At the r2SCAN+rVV10 level, bis(ethylcyclopentadienyl)ruthenium adsorbed on hydroxylated wurtzite ZnO(0001), with 5.6 bridging OH per nm² (1.08 nm² cell) (remark: the polar slab has an unscreened field) shows a minimum H(molecule)–Zn(surface) distance of 2.54 Å and a total Bader charge of the adsorbed molecule of -0.03 e.